Simulation summary

Al₂BaGeO₆ [C2/c, monoclinic]
functional: r2SCAN shifted to the HSE06 gap
direct absorption onset at α = 1 μm⁻¹: 6.29 eV
theoretical absorption onset relative to the band gap: 0.44 eV
direct absorption onset at α = 10 μm⁻¹: 7.05 eV
α at 589 nm (direct transitions only): 0.00 per μm
ideal PCE at 0.5 μm absorber thickness (direct transitions only): 0.0 %

MgCrVP₂O₈F₂ [P-1, triclinic]
functional: r2SCAN+U shifted to the HSE06 gap
direct absorption onset at α = 1 μm⁻¹: 3.76 eV
theoretical absorption onset relative to the band gap: 0.48 eV
direct absorption onset at α = 10 μm⁻¹: 3.81 eV
α at 589 nm (direct transitions only): 0.00 per μm
ideal PCE at 0.5 μm absorber thickness (direct transitions only): 0.6 %

Ba3NdIrO6 [R-3c]
functional: r2SCAN shifted to the HSE06 gap
remark: 4f levels left out
direct absorption onset at α = 1 μm⁻¹: 3.10 eV
theoretical absorption onset relative to the band gap: 0.05 eV
direct absorption onset at α = 10 μm⁻¹: 3.34 eV
α at 589 nm (direct transitions only): 0.00 per μm
ideal PCE at 0.5 μm absorber thickness (direct transitions only): 3.4 %

Zr₃O₃N₂ [Cmc2₁, orthorhombic]
functional: r2SCAN shifted to the HSE06 gap
direct absorption onset at α = 1 μm⁻¹: 4.17 eV
theoretical absorption onset relative to the band gap: 0.08 eV
direct absorption onset at α = 10 μm⁻¹: 4.55 eV
α at 589 nm (direct transitions only): 0.00 per μm
ideal PCE at 0.5 μm absorber thickness (direct transitions only): 0.0 %